[HSE06 on r2SCAN geometries] amorphous InGaZnO4 of low density (5.53 g/cm³), In atom (neighbours O at 2.10, 2.12, 2.13 and 2.15 Å; nearest metal Ga at 3.08 Å; 2.22 Å from the defect) at an O vacancy holding one H (charge 0; as H on metal; the missing O was bonded to 2 In and 1 Ga; nearest metals In at 1.9 Å, Ga at 2.0 Å, In at 2.2 Å, Zn at 3.9 Å and Zn at 3.9 Å) (remark: a learned potential made the glass; this form is never the stable one in HSE06): net s spin on the atom (in its PAW sphere) = 0.066 electrons, net p spin on the atom (in its PAW sphere) = 0.051 electrons, net d spin on the atom (in its PAW sphere) = 0.012 electrons